Simulation summary

crystal	case	theory	remark	electron affinity (EA) [eV]
Bi2Se2Te	sheet, two layers, parallel, Se over Bi	PBE+D3(BJ)	-	4.70
molybdenum(IV) selenide	2D slab, two layers, parallel, Se over Mo	PBE+D3(BJ)	doubtful	3.95
calcium dichloride	2D slab, two layers, parallel, Cl over Cl	optB88-vdW	-	2.66
molybdenum(IV) telluride	2D slab, two layers, turned 180°, Te over a hollow	rev-vdW-DF2	-	4.01